Computed values

With DFT (PBEsol), we obtain for AlIn2Ga5As8 (I-4m2) an energy of mixing from InGa3As4 and Al3InAs4 in the P-43m structure of 1.093 meV/atom.